Computed values

According to r2SCAN, the 3C polytype of SiC (F-43m) with bismuth substituting for 3.7% of the silicon at a dopant density of 1.8×10²¹ cm⁻³ (periodic array of neutral dopants, at the undoped r2SCAN lattice, no spin-orbit coupling) (remark: not checked against measurements) has a doping-induced valence band edge shift (aligned at the host cores) of -0.057 eV, a valence-band-edge spectral weight after doping of 95 %, a Bi-projected weight of the valence-band edge of 2.6 %, a ΔE$_{CBM}$ (doped minus undoped, host cores aligned) of -0.056 eV, a remaining spectral weight at the bottom of the conduction band of 97 % and a fraction of the conduction band edge state on bismuth of 6.1 %.
At the ωB97X-D3(BJ) level, gaseous Fe(C2H4)(CO)4⁺ (doublet, cation of: tetracarbonyl(ethylene)iron) shows a Hirshfeld charge of the iron atom of 0.07 e, a Hirshfeld charge on the C2H4 ligand of 0.28 e, an algebraically smallest Hirshfeld charge of an individual carbon monoxide ligand of 0.14 e, a most positive carbonyl ligand charge (Hirshfeld) of 0.17 e, a spin population (Hirshfeld) of the iron atom of 0.87 and a Hirshfeld spin population on the ethylene ligand of 0.06.
At the ωB97M-V//PBE0-D3(BJ) level, the gas-phase reaction Ru(EtCp)2 + H2 → Ru(EtCp)H + EtCpH (remark: not checked against measurements) shows a reaction enthalpy at 298 K of 356.0 kJ/mol, a Δ$_r$G (298 K, 1 bar) of 325 kJ/mol, a Δ$_r$G (500 K, 1 bar) of 304 kJ/mol and a Δ$_r$G (700 K, 1 bar) of 284 kJ/mol.
According to LDA on rescaled PBEsol geometries, Al(775) [Fm-3m] (unreconstructed, vicinal to (111)) (remark: not checked against measurements) has a work function φ of 4.2 eV. Experimentally, Al (Fm-3m) has a work function of 4.1 eV (gate electrode metal).